Computed values

When orthorhombic In3PNSb in Imm2 is calculated with PBE+D4, the near-Fermi-level density of states (DOS, window half-width ≈ 0.2 eV) is 0.239 states/eV per atom.